Computed values

crystal, symmetry, system, method, remark, result
SrLaO4, Cm, "(010) surface, 10.1 Å film", WC, -, density of states within about 0.2 eV of the Fermi level 1.149 states/eV per atom
CrRu2, C2/m, "(001) surface, 12.0 Å film", LDA, doubtful: it includes the strain energy of another functional's geometry, surface energy 3.8 J/m²